We ran HSE06 on a hydrogen interstitial neighboring a nitrogen interstitial (H_i–N_i) in monoclinic HfO2 (net spin moment: 1 μB for charge +1, 0 μB for charge 0, metastable defect configuration for charge +1) (remark: one charge is never the lowest (negative U); such values missed their lab check) and found that its reorganization energy in charge state +1, from the optimized geometry of charge state 0 is 1.35 eV, its electron–phonon coupling strength (Huang–Rhys factor) in charge state +1, from the geometry of charge state 0 is 51, its effective mode energy in charge state +1, one-dimensional +1/0 configuration coordinate is 23 meV, its reorganization energy in charge state 0, from the optimized geometry of charge state +1 is 1.81 eV, its electron–phonon coupling strength (Huang–Rhys factor) in charge state 0, from the geometry of charge state +1 is 51 and its effective mode energy in charge state 0, one-dimensional +1/0 configuration coordinate is 32 meV.